Simulation summary

1. ScBN2 (C2/m), (110) surface plane, 7.8 Å thin film: DFT-PBE electron affinity 2.45 eV
2. ordered GaSe0.5S0.5 (P63mc), freestanding sheet, 1-layer slab: HSE06@PBE computed E_g 3.11 eV
3. 2H-zinc(II) sulfide, (10-10) surface plane, 6.7 Å thin film: DFT (LDA) electron affinity 4.11 eV [measured: ZnS (cubic, F-43m): electron affinity 3.9 eV (298 K)]
4. antifluorite dimagnesium silicide, (111) surface plane, 7.3 Å thin film: HSE06@PBE ionization potential (IP) 3.67 eV
5. dicopper antimonide (P4/nmm), (100) surface plane, 6.1 Å thin film: DFT-PBE electron work function 4.53 eV
6. Hf4Co7Ge6 (Im-3m), neutral cobalt vacancy (4-fold site), 34-atom supercell, referenced to the pure elements: PET-OMat-S (machine-learned potential) energy of formation 1.35 eV
7. ferroelectric lithium metaniobate: HSE06@PBE computed E_g 5.46 eV [measured: band gap 4.2 eV (trigonal, single crystal)]
8. BiPd (P63/mmc), (10-10) surface plane, 7.4 Å thin film: DFT-PBE electron work function 4.31 eV
9. BSb, Si substituting for B in a sheet, 1 in 16: DFT-HSE06 electron affinity 4.43 eV
10. RhPd (P4/mmm), (110) surface plane, 7.7 Å thin film: DFT-PBEsol surface energy γ 2.30 J/m^2
11. 1T-RhTe2 (P-3m1), (10-10) surface, 10.2 Å film: DFT-PBEsol average nearest-neighbor distance 2.571 Å, height difference between the highest and lowest nuclei in the film 8.509 Å, closest atom–atom distance 2.533 Å
12. TiBiRu2O6 (R3): DFT-PBEsol E_f -1.43 eV/atom
13. ordered InP0.5Sb0.5 (P-4m2): PBE+D3(BJ) computed E_LUMO − E_HOMO 0.000 eV
14. cadmium(II) telluride, (110) surface plane, 9.4 Å thin film: DFT-PBE surface energy γ 0.20 J/m^2
15. alpha-quartz SiO2 (P3121): HSE06+D3(BJ) computed E_g 7.67 eV [measured: band gap 9.0 eV (quartz, approximate)]
16. MoFe2B4 (Immm): DFT-PBE computed E_g 0.00 eV